{"formula": "shorted BaTiO3-based FeCAP (P4mm phase, (001) orientation) with Fe(001) electrodes", "case": "16 cation planes thick, ending in TiO2 below and BaO above, bcc Fe strained to fit the film, abrupt single-domain model, polarized away from the top interface, reached by spontaneous reversal from the opposite polarity, planes counted from the interface that the polarization points away from", "xc": "r2SCAN+rVV10", "remark": "not checked against measurements", "layer-resolved out-of-plane cation–anion polar shift (cation layer 13) [Å]": 0.10, "layer-resolved out-of-plane cation–anion polar shift (cation layer 14) [Å]": 0.11, "layer-resolved out-of-plane cation–anion polar shift (cation layer 15) [Å]": 0.11, "layer-resolved out-of-plane cation–anion polar shift (cation layer 16) [Å]": 0.05}